{"compound": "GaN(0001) surface precovered with 3/4 ML OH and 1/4 ML H2O atop Ga, with 5.7 HF per nm² then adsorbed", "system": "removal of one surface atom as NH3(g), 1.05 nm² cell", "method": "HSE06//r²SCAN+rVV10", "remark": "not checked against measurements; a rebuilt layer, which a real surface needn't reach; an upper bound; the polar slab has an unscreened field; the starting surface has a lower form", "removal energy (at the easiest site found, with any ligands taken from the surface) [eV]": 1.14}
{"compound": "single In atom adsorbed at the B step edge (triangular microfacet) of Cu(111)", "method": "PBEsol", "remark": "the same calculation in r2SCAN+rVV10 missed its lab check on metal adatoms", "adsorption energy at the step's foot, from the free atom (negative if bound) [eV]": -3.501}
{"compound": "phosphosilicate glass with one P to eight Si (modelled as Si32P4O74)", "system": "reaction P=O + HCl → P(Cl)-OH of one molecule with one P=O bond, mean over 3 typical bonds", "method": "r²SCAN+rVV10", "remark": "this method missed its lab check on reaction energies; the glass is a bond-switching model; many such bonds gave no path", "reaction energy (from the free gas and the empty glass, negative if favourable) [eV]": 0.81}
{"compound": "InGaAs2", "system": "recoiling In atom, CuAu-ordered zinc blende structure, bonded to 4 As, 144-atom cell at 0 K, kicked along [0.59 -0.24 1], 47° from pointing at a bonded neighbour, on a line that passes 1.1 Å from the As atom 4.7 Å ahead", "method": "r²SCAN molecular dynamics", "farthest excursion of the struck atom (after a recoil of 6.91 eV) [Å]": 2.55, "farthest excursion of the struck atom (after a recoil of 8.29 eV) [Å]": 2.80, "farthest excursion of the struck atom (after a recoil of 9.95 eV) [Å]": 3.18, "farthest excursion of the struck atom (after a recoil of 11.9 eV) [Å]": 3.71, "farthest excursion of the struck atom (after a recoil of 13.1 eV) [Å]": 4.57, "farthest excursion of the struck atom (after a recoil of 14.3 eV) [Å]": 5.45}
{"compound": "adsorbate-free GaAs(110)", "system": "etch step (*As)2(*AsH)GaF → the surface without it + GaF(g) (GaF leaving; once the site has reacted with 1 HF), 1.35 nm² cell", "method": "RPBE//r²SCAN+rVV10", "remark": "not checked against measurements", "reaction energy (to the separated products) [eV]": 1.45, "desorption energy of the gaseous product [eV]": 0.38}
{"compound": "monoclinic HfO2(-111) fluorinated to 18.3 F atoms/nm²", "system": "C atom (bonded to 3 H and C; C-C 1.54 Å; one of 2 alike) of intact adsorbed AlEt3, coverage 0.76 per nm²", "method": "r²SCAN+rVV10", "remark": "the surface is metastable, as it has a lower form; partly dissociated, with a bond stretched by over 18%; a bond of the surface opens", "bond length C-H [Å]": 1.09, "height above the adsorbate-free surface's top heavy atom [Å]": 2.4}
{"compound": "As dangling bond (backed by two Ga and one As) with S in place of the As near the interface of Al2O3 on As-terminated GaAs(001)", "system": "1.2 Å into the GaAs from interface 2, the lower As-terminated (001) face of GaAs against Al2O3", "method": "HISS", "remark": "one site in one model; the same calculation in HSE06 missed its lab check", "transition level above valence band of GaAs (0/-1) [eV]": 1.02, "transition level above valence band of GaAs (-1/-2) [eV]": 1.16}
{"compound": "amorphous mixed oxide of indium, gallium and zinc in the atomic proportions 3:1:2", "system": "O atom (bonded to 4 In; 3.90 Å from the defect) at an O vacancy with one H 3.6 Å away (charge -1; as H on metal; the missing O was bonded to 3 In and 1 Ga; the metals nearest to the vacant site are Zn at 1.5 Å, Ga at 1.6 Å, In at 2.5 Å, Zn at 2.8 Å and Zn at 3.5 Å)", "method": "LAK on r²SCAN geometries", "remark": "such values missed their lab check; a learned potential made the glass; it may ionize in a larger cell; metals trap two of the electrons, and in HSE06 such forms are almost never as stable as charge +1", "quadrupole coupling C_Q of ¹⁷O [MHz]": 4.52}